* Pt2BaRaP2 (P2_1), (10-1)-oriented surface: r2SCAN surface energy per unit area 0.6 J m⁻²
* LiScSb (F-43m), (111) surface: r2SCAN (remark: perhaps lowered by a distortion) surface energy per unit area 0.4 J m⁻²
* potarite (PdHg) (P4/mmm), (101) surface: r2SCAN surface energy per unit area 0.8 J m⁻²
* CaZnSi (P63/mmc), (10-12) surface: r2SCAN surface energy per unit area 1.1 J m⁻²
* Be2CuNi (Fm-3m), (331)-oriented surface, non-spin-polarized: PBE surface energy per unit area 2.1 J m⁻²
* RhSbS (Pmn2_1), (120)-oriented surface: r²SCAN+rVV10 surface energy per unit area 1.3 J m⁻²
* GaCu2Ba (R-3m), (0001)-oriented surface: r2SCAN surface energy per unit area 0.8 J m⁻²
* ordered BaNiGa1.5Al0.5 (Cm), (201)-oriented surface, non-spin-polarized: r2SCAN surface energy per unit area 0.9 J m⁻²
* BaAgP (P63/mmc), (0001) surface: r2SCAN surface energy per unit area 0.8 J m⁻²
* Pt5AlP (P4/mmm), (113) surface: r2SCAN surface energy per unit area 1.6 J m⁻²
* RaSeS (Fmmm), (101)-oriented surface: r²SCAN+rVV10 (remark: perhaps lowered by a distortion) surface energy per unit area 0.5 J m⁻²
* Pt3LaB (Pm-3m), (221)-oriented surface: r²SCAN+rVV10 (remark: perhaps lowered by a distortion) surface energy per unit area 1.1 J m⁻²
* ScKSeS (P3m1), (01-11)-oriented surface: r²SCAN+rVV10 surface energy per unit area 0.6 J m⁻²
* orthorhombic WP2, (021)-oriented surface: r²SCAN+rVV10 surface energy per unit area 1.9 J m⁻²
* InAcTe2 (Fm-3m), (331)-oriented surface: r²SCAN+rVV10 (remark: perhaps lowered by a distortion) surface energy per unit area 0.5 J m⁻²
* Pb2TlCl2F5 (R3m), (0001)-oriented surface: r²SCAN+rVV10 surface energy per unit area 0.1 J m⁻²
* ZnCuPt2 (P4/mmm), (101)-oriented surface: r2SCAN surface energy per unit area 1.9 J m⁻²
* Sn2TlAs2 (R-3m), (0001)-oriented surface: r²SCAN+rVV10 surface energy per unit area 0.5 J m⁻²
* SnZrS3 (Pnma), (102)-oriented surface: r²SCAN+rVV10 surface energy per unit area 0.3 J m⁻²
* RbTa2AsS2 (P63/mmc), (0001) surface: r²SCAN+rVV10 surface energy per unit area 0.5 J m⁻²
* MgIBr (P-3m1), (10-12) surface: r²SCAN+rVV10 surface energy per unit area 0.2 J m⁻²
* BaCN2 (Pnnm), (101)-oriented surface: r²SCAN+rVV10 surface energy per unit area 0.4 J m⁻²
* Zr3S4 (I4/mmm), (001)-oriented surface: r²SCAN+rVV10 surface energy per unit area 0.8 J m⁻²
* L12 Rh3Th, (111)-oriented surface: PBE surface energy per unit area 1.6 J m⁻²
* PbWTa5 (P4/nmm), (001)-oriented surface: r²SCAN+rVV10 surface energy per unit area 0.3 J m⁻²
* MgLaSi (I4/mmm), (001)-oriented surface: r2SCAN surface energy per unit area 0.6 J m⁻²
* AlY2Si2 (Immm), (101)-oriented surface: r2SCAN surface energy per unit area 1.5 J m⁻²
* Yb8Si11 (Imm2), (001)-oriented surface: r²SCAN+rVV10 surface energy per unit area 0.9 J m⁻²
* LiAsF6 (R-3), (11-20)-oriented surface: r²SCAN+rVV10 surface energy per unit area 0.3 J m⁻²
* rhombohedral NaN3, (01-12)-oriented surface: r²SCAN+rVV10 surface energy per unit area 0.2 J m⁻²
* Th4CN3 (Pm-3m), (100)-oriented surface: r2SCAN surface energy per unit area 1.2 J m⁻²
* delafossite RhCuO2, (10-11)-oriented surface: r2SCAN surface energy per unit area 1.7 J m⁻²